Formula; Method; Remark; Energy relative to the fluorite structure [meV/atom]
rutile hafnia; DFT-PBEsol; doubtful: it includes the strain energy of another functional's geometry; -0.51